DFT (r2SCAN) gives CoCu₃Al₅ intermetallic (space group C2) a density of states within about 0.4 eV of the Fermi level of 0.395 states/eV per atom, a spin polarisation near the Fermi level of -19.13 % and a largest spin moment on one atom of 1.725 μB. optB88-vdW predicts that NbVC (space group P3m1) has a density of states within about 0.4 eV of the Fermi level of 0.644 states/eV per atom. DFT (PBEsol) predicts that Ir7NiSn3Ge (space group Cm) has a density of states within about 0.4 eV of the Fermi level of 0.615 states/eV per atom and an energy of mixing from Ir7NiGe4 and Ir7NiSn4 in the C2/m structure of 18.02 meV/atom. HISS predicts that Ca₂LaYAl₄Si₄ (space group C2/m) has a density of states within about 0.4 eV of the Fermi level of 0.314 states/eV per atom.